DFT results

In₃As₂Sb in P3m1, uniaxially strained by +1.5% along [112̄0] | PET-OMat-S (machine-learned potential) | volume per atom 32.1 A^3/atom
SnPt₂Te₆, 2D form | r2SCAN meta-GGA | enthalpy of formation -0.32 eV per atom